Computed values

With r2SCAN+rVV10, we obtain for Pb₄O₂SBr₂ in #12 an energy of formation of -1.12 eV/atom.